First-principles data

Q: What does r²SCAN+rVV10 give for Cl2 on hydroxylated β-Ga2O3(010) with 5.8 nm⁻² terminal and 5.8 nm⁻² bridging OH (coverage 0.73 per nm², intact)?
A: The surface preparation energy (distortion to the adsorption geometry) is 0.56 eV, the distortion energy of the adsorbate, E_dist,ads is 0.25 eV, the interaction energy of the deformed adsorbate and surface is -1.36 eV, the E_ads,nl (nonlocal dispersion part of the adsorption energy) is -0.26 eV, the adsorption-induced change in zero-point energy is 0.03 eV and the maximum adsorbate vibrational wavenumber (harmonic approximation) is 339 1/cm.

Task: estimate the r²SCAN+rVV10 result for SiMe4 adsorbed on bare β-Si3N4(0001) (coverage 0.67 per nm², intact) (remark: the surface is metastable, as it has a lower form; at best metastable, as a reacted form is lower in r2SCAN+rVV10).
Answer: surface preparation energy (distortion to the adsorption geometry) 0.43 eV, distortion energy of the adsorbate, E_dist,ads 0.80 eV, interaction energy of the deformed adsorbate and surface -2.42 eV and E_ads,nl (nonlocal dispersion part of the adsorption energy) -0.38 eV

Q: What does r²SCAN+rVV10 give for WCl5 adsorbed on α-cristobalite SiO2(101) with 4.9 F per nm² (coverage 0.61 per nm², intact)?
A: The surface preparation energy (distortion to the adsorption geometry) is 0.04 eV, the distortion energy of the adsorbate, E_dist,ads is 0.21 eV, the interaction energy of the deformed adsorbate and surface is -0.75 eV, the E_ads,nl (nonlocal dispersion part of the adsorption energy) is -0.38 eV, the adsorption-induced change in zero-point energy is 0.02 eV and the maximum adsorbate vibrational wavenumber (harmonic approximation) is 422 1/cm.

Q: What does r²SCAN+rVV10 give for acetic acid adsorbed on bare tetragonal SrTiO3(001), TiO2-ended (coverage 0.83 per nm², intact) (remark: the real surface's reconstruction is left out; at best metastable, as a reacted form is lower in r2SCAN+rVV10)?
A: The surface preparation energy (distortion to the adsorption geometry) is 1.33 eV, the distortion energy of the adsorbate, E_dist,ads is 2.33 eV, the interaction energy of the deformed adsorbate and surface is -4.97 eV and the E_ads,nl (nonlocal dispersion part of the adsorption energy) is -0.36 eV.

Task: estimate the r²SCAN+rVV10 result for adsorbed methanol (MeOH) on the bare (100) facet of NiO (coverage 0.73 per nm², intact) (remark: no Hubbard U).
Answer: surface preparation energy (distortion to the adsorption geometry) 0.06 eV, distortion energy of the adsorbate, E_dist,ads 0.01 eV, interaction energy of the deformed adsorbate and surface -0.94 eV, E_ads,nl (nonlocal dispersion part of the adsorption energy) -0.20 eV, adsorption-induced change in zero-point energy 0.06 eV and maximum adsorbate vibrational wavenumber (harmonic approximation) 3668 1/cm

Q: What does r²SCAN+rVV10 give for TaCl5 adsorbed on fluorinated bixbyite In2O3(111), with 3.4 bridging F per nm² (coverage 0.56 per nm², intact) (remark: a bond of the surface opens)?
A: The surface preparation energy (distortion to the adsorption geometry) is 1.96 eV, the distortion energy of the adsorbate, E_dist,ads is 1.66 eV, the interaction energy of the deformed adsorbate and surface is -5.89 eV, the E_ads,nl (nonlocal dispersion part of the adsorption energy) is -0.63 eV, the adsorption-induced change in zero-point energy is 0.03 eV and the maximum adsorbate vibrational wavenumber (harmonic approximation) is 377 1/cm.

Task: estimate the r²SCAN+rVV10 result for SiMe3(NMe2) adsorbed on GaN(0001), with three Cl for every four top Ga atoms (coverage 0.95 per nm², intact) (remark: the gap nearly closes, so it's sensitive to the cell and method; the slab has an unscreened polarization field).
Answer: surface preparation energy (distortion to the adsorption geometry) 0.00 eV, distortion energy of the adsorbate, E_dist,ads 0.00 eV, interaction energy of the deformed adsorbate and surface -0.48 eV and E_ads,nl (nonlocal dispersion part of the adsorption energy) -0.37 eV

Q: What does r²SCAN+rVV10 give for HfCp(NMe2)3 adsorbed on bare TiN(111), ending in Ti (coverage 0.68 per nm², intact) (remark: partly dissociated, with a bond stretched by over 18%; may include a change of the slab's magnetic state; the slab's magnetism is unchecked; the slab's magnetism is probably much exaggerated; at best metastable, as a reacted form is lower in r2SCAN+rVV10)?
A: The surface preparation energy (distortion to the adsorption geometry) is 0.36 eV, the distortion energy of the adsorbate, E_dist,ads is 7.68 eV, the interaction energy of the deformed adsorbate and surface is -13.02 eV and the E_ads,nl (nonlocal dispersion part of the adsorption energy) is -1.30 eV.